{"formula": "corundum-type V2O3", "sg": "R-3c", "case": "Zr substituting for V, 1 in 16", "xc": "HISS", "density of states within about 0.4 eV of the Fermi level [states/eV per atom]": 0.079, "spin polarisation near the Fermi level [%]": 99.91, "net spin moment of the cell [μB]": 31, "largest spin moment on one atom [μB]": 1.763}
{"formula": "CsK3Ag4F12", "sg": "P422", "xc": "LAK", "density of states within about 0.4 eV of the Fermi level [states/eV per atom]": 0.278}
{"formula": "orthorhombic Hf₂TiMoN₂", "sg": "Amm2, orthorhombic", "case": "O_{N} center (next to 4 Hf, 1 Mo and 1 Ti), 1 in 8", "xc": "DFT-r2SCAN", "density of states within about 0.4 eV of the Fermi level [states/eV per atom]": 0.527}
{"formula": "monoclinic Pt₄Cu", "sg": "C2/m, monoclinic", "case": "Cd_{Cu} center, 1 in 6", "xc": "AM05", "remark": "doubtful: the average over energy may be far from the value at the Fermi level itself, and can even change the other way", "density of states within about 0.4 eV of the Fermi level [states/eV per atom]": 1.109}
{"formula": "V2MnCo9", "sg": "P4/mmm", "xc": "LDA (VWN)", "density of states within about 0.4 eV of the Fermi level [states/eV per atom]": 1.326}
{"formula": "tetragonal YNi₂GeP", "sg": "I4mm, tetragonal", "xc": "DFT (LDA)", "density of states within about 0.4 eV of the Fermi level [states/eV per atom]": 0.520}
{"formula": "HfTaNb₂S₈", "case": "nanosheet", "xc": "DFT-PBEsol", "density of states within about 0.4 eV of the Fermi level [states/eV per atom]": 0.363}
{"formula": "tetragonal ordered CaRh₂In₀.₅Ga₁.₅", "sg": "P4̄m2, tetragonal", "case": "neutral V_{Ga} center (5-fold site), 30-atom cell", "xc": "DFT-PBEsol", "density of states within about 0.4 eV of the Fermi level [states/eV per atom]": 0.503}